Computed values

Within r2SCAN meta-GGA, a WIr contact to CdSe(10-10) is found to have an energy per unit interface area of 1.41 J m⁻².
Within r2SCAN meta-GGA, a MoRh3 contact to H-terminated diamond(001) is found to have an energy per unit interface area of 2.79 J m⁻².
a La4Rh3 contact to AlGaAs2(001) was studied in r2SCAN meta-GGA, where its energy per unit interface area equals -0.91 J m⁻².
Within r2SCAN meta-GGA, a Mo3S4 contact to Si(110) is found to have an energy per unit interface area of 0.63 J m⁻².
an AuPb2 contact to ZnO(000-1) was studied in r2SCAN meta-GGA, where its energy per unit interface area equals 0.90 J m⁻².
Within r2SCAN meta-GGA, TaB on AlGaN2(10-10) is found to have an energy per unit interface area of 2.47 J m⁻².
a ScNiSi contact to ZnO(000-1) was studied in r2SCAN meta-GGA, where its energy per unit interface area equals -2.88 J m⁻².
a Ni3Si contact to BeTe(110) was studied in r2SCAN meta-GGA, where its energy per unit interface area equals 1.62 J m⁻².